Simulation summary

formula & space group & method & formation enthalpy [eV/atom] \\
\hline
TaZnIn2 & P4/mmm, no. 123 & BEEF-vdW & 0.31 \\